First-principles data

| Crystal | Symmetry | Functional | Mean longitudinal polar phonon [meV] |
|---|---|---|---|
| BiTiSbO6 | P312 | r²SCAN | 52 |
| CuInW2O8 | C2/c | r²SCAN | 59 |
| Ca₃C₃Se | P6̄m2 | r²SCAN | 38 |
| Sr₃Mg₂Cu₂Sb₄ | P3̄m1 | r²SCAN+rVV10 and r²SCAN | 21 |
| KTmS₂ | R3̄m | r²SCAN | 36 |
| Tl3BS3 | P21/m | r²SCAN | 19 |
| NaBiO₂ | C2/c | r²SCAN | 51 |
| beta-SbO₂ | - | r²SCAN | 61 |
| Tm2CdS4 | Fd-3m | r²SCAN | 36 |
| ZnBeS₂ | R3m | r²SCAN | 56 |
| Ga₄SnO₇ | Pmn2₁ | r²SCAN | 55 |
| zircon-type ScVO4 | I41/amd | r²SCAN | 72 |
| Ba3SnP3 | P21/c | r²SCAN+rVV10 and r²SCAN | 23 |
| Ag₂Al₂Te₃S | C2 | r²SCAN+rVV10 and r²SCAN | 31 |
| RbYS2 | R-3m | r²SCAN+rVV10 and r²SCAN | 37 |
| ZrO₂ | Pnma | r²SCAN | 81 |
| TiS₃ | P2₁/m | r²SCAN+rVV10 and r²SCAN | 41 |
| Ca₃Al₂N₄ | C2/c | r²SCAN | 65 |
| defect stannite ZnIn2Se4 | I-42m | r²SCAN+rVV10 and r²SCAN | 24 |
| SrBi₂O₄ | R3̄m | r²SCAN+rVV10 and r²SCAN | 51 |
| Ag₂CdSiS₄ | I4̄2m | r²SCAN | 32 |
| K₂Se₂ | P6̄2m | r²SCAN+rVV10 and r²SCAN | 19 |
| PdTeO₃ | P2₁/m | r²SCAN+rVV10 and r²SCAN | 46 |
| double perovskite Ba2YSbO6 | Fm-3m | r²SCAN | 56 |
| NdS₂ | P2₁/c | r²SCAN | 31 |
| NdBi2O4Cl | P4/mmm | r²SCAN | 45 |
| BiGaO₃ | Cm | r²SCAN | 54 |
| PbRe₂O₈ | P31m | r²SCAN | 26 |
| SrLaAgSeS2 | Cmcm | r²SCAN+rVV10 and r²SCAN | 27 |
| MgAs₂ | I4₁22 | r²SCAN | 26 |
| CsMgH3 | R-3m | r²SCAN | 106 |
| Li₂SiO₃ | Cmc2₁ | r²SCAN | 91 |